compound & case & theory & remark & harmonic frequency [cm-1] \\
\hline
(101) surface of α-cristobalite SiO₂ with 4.9 Q³ silanols/nm² & loss peak (mostly the antisymmetric C-H stretch of CH3 bonded to N; the higher in wavenumber of 2 such) in the infrared difference spectrum (after less before, reacting groups only, field normal to the surface, 20 cm-1 line width) of the step O-Hf(NEtMe)(OH)2* + H2O → O-Hf(OH)3* + HNEtMe (earlier: Hf(NEtMe)4 binds at O-H and loses NEtMe as HNEtMe, then H2O replaces the grafted group's NEtMe with OH, releasing HNEtMe (twice)), 1.6 nm² surface cell & r²SCAN+rVV10 & such values missed their lab check in r2SCAN+rVV10; the product may have lower forms & 3035 \\